Computed values

- Ca1 Cd3 F8 (Pm-3m, cubic): DFT-HSE06 mixing energy relative to CaF2 and CdF2 in the Fm-3m structure 0.972 meV per atom